Calculated properties

| Crystal | Space group | Case | Method | Remark | Result |
|---|---|---|---|---|---|
| Ca<sub>2</sub>InPd<sub>2</sub> | No. 15 | - | DFT (r2SCAN) | - | density of states within about 0.4 eV of the Fermi level 0.397 states/eV per atom; shear modulus (Hill average) 26.15 GPa; Young's modulus (Hill average) 69.03 GPa; Poisson's ratio (Hill average) 0.320; longitudinal speed of sound in a polycrystal 4.089 km/s; transverse speed of sound in a polycrystal 2.104 km/s |
| (110)-oriented I<sub>2</sub>Pb<sub>3</sub>S<sub>2</sub> surface | No. 12 | 12.3 Å film | WC | doubtful: it includes the strain energy of another functional's geometry | surface energy 0.22 J/m2 |
| SnAs (tin arsenide) | No. 194 | (10-10)-oriented surface, 3.4 Å film | r2SCAN+D3(BJ) | doubtful | work function 4.64 eV |
| (100)-oriented FMnO<sub>3</sub>Sr<sub>2</sub> surface | No. 129 | 3.8 Å film | DFT (r2SCAN) | not the ground state | mean distance to the nearest neighbour 2.125 Å; distance between the film's outermost nuclei 3.532 Å; shortest distance between two atoms 1.847 Å |
| Ca2BiO4 | I41/amd | Sb substituting for Bi, 1 in 4 | DFT (r2SCAN) | - | substitution energy -2.14 eV |
| A15 AuTa<sub>3</sub> | - | Re<sub>Ta</sub>, 1 in 24 | DFT (r2SCAN) | - | lattice constant a 5.199 Å; mean distance from the doped site to its 14 nearest neighbours 2.998 Å; change in volume per atom -0.653 % |
| HfS<sub>8</sub>TiZr<sub>2</sub> | No. 6 | 2D form, 1 layer | HISS | - | ionization energy 7.29 eV |
| AuCu3Sn2Bi2 | P3m1 | neutral Au-on-Cu antisite (next to 1 Au, 1 Cu and 6 Sn), 32-atom cell | SOGGA | - | density of states within about 0.4 eV of the Fermi level 0.408 states/eV per atom |